When SnGeO2 (P4/nmm) (ε_biax = -1.5% in the (001) plane) is calculated with rev-vdW-DF2, the minimum optical phonon frequency ω_min at the Γ point (imaginary modes negative) is 44.69 cm-1.

When BaPbO3 (Imma) (+1% uniaxial strain along [100]) is calculated with PET-OMAD-S (machine-learned potential), the minimum optical phonon frequency ω_min at the Γ point (imaginary modes negative) is 54.76 cm-1.

We ran DFT-PBE on CuCo2 (I4/mcm) (pressurized to 9 GPa) and found that its magnetization M is 1.11 μB/atom.

When InGa2N2As (P3m1) (-3% biaxial strain in the (11-20) plane, other dimensions held) is calculated with PET-MAD-S 1.6 (machine-learned potential), the strain energy is 27.44 meV atom⁻¹ and the average in-plane stress (σ_xx + σ_yy)/2 (tensile > 0) is -9.643 GPa.

When Bi2SbTe3 (P3m1) (ε_biax = -1% in the (0001) plane) is calculated with PBE+D3(BJ), the cell parameter a is 4.336 Å, the length of lattice vector c is 23.92 Å, the crystal density is 7.866 g/cm3, the nearest-neighbor distance averaged over all atoms is 3.066 Å, the shortest Bi nearest-neighbour distance is 3.047 Å and the d_max from Bi to its first coordination shell is 3.469 Å.

We ran DFT-PBE on H2PbFe2As2O10 (C2/m) (spins ferromagnetic) and found that its largest on-site spin moment is 3.803 μ_B.

When an ultrathin sheet of VS2 (using the TaS2 cell parameters) is calculated with WC (remark: without LO-TO splitting), the ω_max(Γ) is 360 cm-1.

When TiTa2AlCo8 (P3m1) is calculated with DFT-PBEsol, the density of electronic states g(E) within roughly 0.4 eV on either side of the Fermi level is 1.246 states/eV per atom, the electron spin polarization in an energy window around E_F is -12.55 % and the largest on-site spin moment is 0.547 μ_B.

We ran MACE-MPA-0 (machine-learned potential) on AuNi3 (Imm2) and found that its bulk modulus K is 168 GPa.

We ran DFT-PBEsol on fcc Au and found that its elastic stiffness coefficient c44 is 37.68 GPa, its v_t (polycrystal) is 1.157 km s⁻¹ and its Debye temperature derived from elastic moduli is 151.5 K. In the lab, it shows a C44 of 42 GPa (fcc, 298 K), a transverse speed of sound of 1.2 km/s (approximate) and a Debye temperature of 170 K (approximate).

When RuNbCN (P-6m2) is calculated with DFT-PBEsol, the ΔE_f is -0.10 eV atom⁻¹.

When Ge4OS3 (Pm) (-0.8% [010] uniaxial strain) is calculated with SCAN, the calculated min. direct gap is 1.563 eV.

When ScH2 (Fm-3m) (using the LuH2 cell parameters) is calculated with DFT-PBEsol (remark: without LO-TO splitting), the ω_max(Γ) is 1045 cm-1.

We ran DFT-PBE on MgCaAsBr (Pmm2) and found that its Debye temperature derived from elastic moduli is 157.0 K.

We ran MACE-MPA-0 (machine-learned potential) on NbTaN2 (Amm2) (+1% [100] uniaxial strain) and found that its V/N is 10.9 Å^3/atom.

We ran DFT-PBE on GaPb (R-3m) and found that its V/N is 26.5 Å^3/atom.